compound & system & method & remark & only stable charge state within the gap of amorphous InGaZn$_{4}$O$_{7}$ [e] \\
\hline
an O vacancy near the interface of amorphous HfO2 on amorphous InGaZn4O7 & 6.7 Å into the amorphous InGaZn4O7 from interface 1, at a site bonded to 2 Ga + 1 Zn & HSE06 & one site in one model; shallow levels aren't counted; a lower structure may be missing & 2 \\
O vacancy in the vicinity of the a-InGaZn$_{4}$O$_{7}$/a-Al$_{2}$O$_{3}$ interface & d = 3.0 Å from interface 2 into a-Al$_{2}$O$_{3}$, local coordination 3 × Al & HSE06 & one site in one model; shallow levels aren't counted; includes a wider rearrangement of the stack; a lower structure may be missing & 2 \\